Simulation summary

Crystal, Symmetry, System, Method, Remark, Result
amorphous SiO2 slab bearing 4.1 OH per square nanometer of surface, -, "band of the bend of OH bonded to Hf and Si (one mode per cell) at the reacting site before the step O-H* + O-Hf(OH)3* → (O)2Hf(OH)2* + H2O (earlier: HfCl4 binds at O-H and loses Cl as HCl, then H2O replaces the grafted group's Cl with OH, releasing HCl (three times)), 1.5 nm² cell", rev-vdW-DF2, "such values missed their lab check in r2SCAN+rVV10; one small patch, and a learned potential made the glass", harmonic wavenumber 1163 cm-1
(0001)-oriented α-Al2O3 with a hydroxylated surface (15.3 bridging OH sites/nm²), -, "band of the O-H stretch of weakly hydrogen-bonded OH bonded to two Al (2 modes per cell) at the reacting site before the step O-H* + O-HfCl3* → (O)2HfCl2* + HCl (earlier: HfCl4 binds at O-H and loses Cl as HCl), 1.4 nm² cell", r²SCAN+rVV10, such values missed their lab check in r2SCAN+rVV10, harmonic wavenumber (intensity-weighted mean) 3732 cm-1; harmonic wavenumber with D in place of H 2717 cm-1
β-Si3N4(0001) with 6.0 NH2 and 6.0 NH per nm², -, "band of the Si-N stretch of NH2 bonded to Si (mixed with the motion of the slab's own bonds; one mode per cell) at the reacting site before the step N-H* + SiHCl3 → N-SiHCl2* + HCl, 1.5 nm² cell", r²SCAN+rVV10, such values missed their lab check in r2SCAN+rVV10, harmonic wavenumber 839 cm-1; harmonic wavenumber with D in place of H 798 cm-1
bare hexagonal La2O3(0001), -, "band of the Si-O stretch of O bonded to three La and Si (mixed with the symmetric N-C stretch of CH3 bonded to N; the higher in wavenumber of 2 such; one mode per cell) at the reacting site after the step SiMe3(NMe2) → SiMe3* + NMe2*, 1.2 nm² cell", DFT-PBEsol, such values missed their lab check in r2SCAN+rVV10; the product may have lower forms, harmonic wavenumber 871 cm-1
bare Ru(0001), -, "band of the antisymmetric deformation of CH3 bonded to three Ru (6 modes per cell) at the reacting site after the step AlMe2* → AlMe* + Me* (earlier: AlMe3 monomer dissociates at its bond to Me), 1.0 nm² cell", rev-vdW-DF2, "such values missed their lab check in r2SCAN+rVV10; one Me had left the Al atom beforehand, which the equation doesn't show; the product may have lower forms", harmonic wavenumber (intensity-weighted mean) 1277 cm-1
clean monoclinic ZrO2(-111) surface, -, "band of the Hf-Cl stretch of Cl bonded to Hf (one mode per cell) at the reacting site after the step HfCl3* → HfCl2* + Cl* (earlier: HfCl4 dissociates at its bond to Cl), 1.3 nm² cell", r²SCAN+rVV10, "such values missed their lab check in r2SCAN+rVV10; the product may have lower forms; less sure, as it couples to atoms that were held", harmonic wavenumber 392 cm-1
wurtzite GaN, P63mc, "Sc on Ga's site next to interstitial Be, charge +2, Cs symmetry, local vibrational mode: the 2nd highest of 7", DFT-r2SCAN, -, harmonic wavenumber 826 cm-1
bare Rh(111) surface, -, "band of the in-plane vibration of H bonded to three Rh (the higher in wavenumber of 2 such; one mode per cell) at the reacting site after the step N2H4 → NHNH2* + H* (N2H4 dissociates at a bond to H), 1.0 nm² cell", r²SCAN+rVV10, such values missed their lab check in r2SCAN+rVV10; the product may have lower forms, harmonic wavenumber 801 cm-1; harmonic wavenumber with D in place of H 567 cm-1
fully H-covered Ge(111) surface (one terminal H per first-layer Ge), -, "band of the Ge-H stretch of GeH bonded to three Ge (the lower in wavenumber of 2 such; 2 modes per cell) at the reacting site after the step Ge-H* + SiMe3(NMe2) → Ge-SiMe3* + HNMe2, 1.2 nm² cell", rev-vdW-DF2, the product may have lower forms, harmonic wavenumber (intensity-weighted mean) 1931 cm-1
cubic zinc telluride, -, "complex formed by a P atom occupying a Te lattice site and an Al atom occupying a Zn lattice site (PTe–AlZn), charge 0, C3v symmetry, local vibrational mode: the 2nd highest of 6 found about its light atoms, 2-fold degenerate", HSE06 at r²SCAN's lattice, "the defect has a further local mode, which wasn't calculated; further local modes may be missing", "harmonic wavenumber (64-site cell, one k-point) 328 cm-1"
"aminated m-HfO2(001) (bridging NH2: 3.8 nm⁻², bridging OH: 3.8 nm⁻²)", -, "band of the symmetric C-H stretch of CH3 bonded to Si (3 modes per cell) at the reacting site after the step N-H* + SiMe3(NMe2) → N-SiMe3* + HNMe2, 1.1 nm² cell", rev-vdW-DF2, such values missed their lab check in r2SCAN+rVV10; the product may have lower forms, harmonic wavenumber (intensity-weighted mean) 2923 cm-1
amorphous InGaZnO4 slab bearing 6.9 OH per square nanometer of surface, -, "band of the Ga-O stretch of OH bonded to Ga (one mode per cell) at the reacting site after the step O-MoO2Cl* + H2O → O-MoO2(OH)* + HCl (earlier: MoO2Cl2 binds at O-H and loses Cl as HCl), 1.2 nm² cell", r²SCAN+rVV10, "such values missed their lab check in r2SCAN+rVV10; one small patch, and a learned potential made the glass; the product may have lower forms", harmonic wavenumber 542 cm-1; harmonic wavenumber with D in place of H 520 cm-1
Mo(110) with a (2×1) half-layer of O in threefold hollows, -, "band of the up-and-down vibration of H bonded to three Mo (mixed with the in-plane vibration of H bonded to three Mo; one mode per cell) at the reacting site after the step N2H4 → NHNH2* + H* (N2H4 dissociates at a bond to H), 1.1 nm² cell", rev-vdW-DF2, such values missed their lab check in r2SCAN+rVV10; the product may have lower forms, harmonic wavenumber 1442 cm-1
zinc-blende InP, F-43m, "Sn on In's site next to interstitial H, charge 0, C3v symmetry, local vibrational mode: the 2nd highest of 4, a bend or wag of H across its bond to P, 2-fold degenerate", DFT-r2SCAN, -, "harmonic wavenumber 773 cm-1; harmonic wavenumber (64-site cell, one k-point) 773 cm-1; harmonic wavenumber (D in place of the defect's H) 556 cm-1"
2H-tungsten(IV) selenide, -, "complex formed by a N atom occupying a Se lattice site and a N atom occupying a Se lattice site (NSe–NSe), 2H polytype, at the measured lattice, charge 0, Cs symmetry, local vibrational mode: the 3rd highest of 8, shared by the defect's N and N", RPBE, -, harmonic wavenumber 573 cm-1
"(001)-oriented silicon (2×1 surface, bare apart from the active site)", -, "band of the bend of SiH bonded to two Ge and Si (the higher in wavenumber of 2 such; one mode per cell) at the reacting site after the step SiH2* → SiH* + H* (bridging neighbouring atoms of two dimers in one row (Ge and Ge)), 2.4 nm² cell", DFT-PBEsol, the product may have lower forms, harmonic wavenumber 586 cm-1
bare Al(111) surface, -, "band of the umbrella of CH3 bonded to N (2 modes per cell) at the reacting site after the step SiMe3(NMe2) → SiMe3* + NMe2*, 1.1 nm² cell", rev-vdW-DF2, such values missed their lab check in r2SCAN+rVV10; the product may have lower forms, harmonic wavenumber (intensity-weighted mean) 1399 cm-1
clean AlAs (110), -, "band of the skeletal bend at C bonded to As and three C (mixed with the C-As stretch of AsH bonded to Al and C; bend of AsH bonded to Al and C; the higher in wavenumber of 2 such; one mode per cell) at the reacting site after the step AsH2C(CH3)3(g) → AsHC(CH3)3* + H* (at two bonded surface atoms (bare Al and bare As)), 1.4 nm² cell", DFT-PBEsol, the product may have lower forms, harmonic wavenumber 503 cm-1
tungstenite (tungsten disulphide), No. 194, "complex formed by H in an interstitial position and a Mo atom occupying a W lattice site (H(i)–Mo(W)), 2H polytype, at the measured lattice, charge -1, Cs symmetry, local vibrational mode: the 3rd highest of 4, a bend or wag of H across its bond to S", RPBE, -, harmonic wavenumber 691 cm-1
ordered Hf0.5Zr0.5O2, No. 7, "complex formed by an Y atom occupying a Hf lattice site and a N atom occupying an O lattice site (YHf–NO), polar orthorhombic phase, Hf and Zr in alternate (001) planes, charge 0, at a 3-fold site of O, C1 symmetry, local vibrational mode: the only one, an asymmetric O-N-Zr stretch", RPBE at r²SCAN's lattice, "its lab check passed, but had no case like this; may lie within the host's longitudinal optical band", harmonic wavenumber 806 cm-1
4H-carborundum, -, "complex formed by a C-site vacancy and an Al atom occupying a Si lattice site (VC–AlSi), 4H polytype, charge -2, Cs symmetry, local vibrational mode: the 3rd highest of 3, mostly of atoms other than the defect's Al, in a phonon gap", DFT-r2SCAN, "its lab check passed, but had no case like this", harmonic wavenumber 662 cm-1; harmonic wavenumber (¹³C in place of ¹²C at a C 2.10 Å from the defect's Al) 649 cm-1
wurtzite zinc(II) oxide, -, "complex formed by a Na atom occupying a Zn lattice site and a N atom occupying an O lattice site (NaZn–NO), charge +2, C1 symmetry, local vibrational mode: the highest of 2, mainly a stretch of O-N", DFT-r2SCAN, "its lab check passed, but had no case like this", harmonic wavenumber 1440 cm-1; harmonic wavenumber (¹⁵N in place of ¹⁴N at the defect's N) 1414 cm-1; harmonic wavenumber (¹⁸O in place of ¹⁶O at an O 1.26 Å from the defect's N) 1403 cm-1
cubic calcium difluoride, -, "complex formed by H in an interstitial position and a Na atom occupying a Ca lattice site (H(i)–Na(Ca)), charge 0, C2v symmetry, local vibrational mode: the highest of 4, an asymmetric F-H-F stretch", HSE06 at r²SCAN's lattice, -, harmonic wavenumber 1612 cm-1
rutile germanium oxide, No. 136, "complex formed by a N atom occupying an O lattice site and a N atom occupying an O lattice site (NO–NO), charge +2, C1 symmetry, local vibrational mode: the only one found about its light atoms, mainly a stretch of N-N", HSE06 at r²SCAN's lattice, "its lab check passed, but had no case like this", harmonic wavenumber 1713 cm-1
cubic boron monoarsenide, No. 216, "complex formed by H in an interstitial position and a C atom occupying an As lattice site (H(i)–C(As)), charge -1, C3v symmetry, local vibrational mode: the 4th highest of 7 found about its light atoms, mostly of atoms other than the defect's H and C, 2-fold degenerate, in a phonon gap", DFT-r2SCAN, "its lab check passed, but had no case like this; further local modes may be missing", harmonic wavenumber 597 cm-1